r²SCAN run on Pd₃In₈Ga in No. 221 finished: imaginary part of the interband dielectric function at 0.5 eV = 117, imaginary part of the interband dielectric function at 0.75 eV = 84, imaginary part of the interband dielectric function at 1 eV = 40, imaginary part of the interband dielectric function at 1.25 eV = 26, imaginary part of the interband dielectric function at 1.5 eV = 21, imaginary part of the interband dielectric function at 2 eV = 25
r²SCAN run on BaPt₄B in No. 191 finished: imaginary part of the interband dielectric function at 0.5 eV = 36, imaginary part of the interband dielectric function at 0.75 eV = 31, imaginary part of the interband dielectric function at 1 eV = 31, imaginary part of the interband dielectric function at 1.25 eV = 32, imaginary part of the interband dielectric function at 1.5 eV = 31, imaginary part of the interband dielectric function at 2 eV = 19
r²SCAN run on Er2AlSi2 in Immm finished: imaginary part of the interband dielectric function at 0.5 eV = 23, imaginary part of the interband dielectric function at 0.75 eV = 17, imaginary part of the interband dielectric function at 1 eV = 16, imaginary part of the interband dielectric function at 1.25 eV = 17, imaginary part of the interband dielectric function at 1.5 eV = 22, imaginary part of the interband dielectric function at 2 eV = 19
r²SCAN run on Pr₂Re₃B₆ in No. 15 finished: imaginary part of the interband dielectric function at 3 eV = 16, imaginary part of the interband dielectric function at 5 eV = 11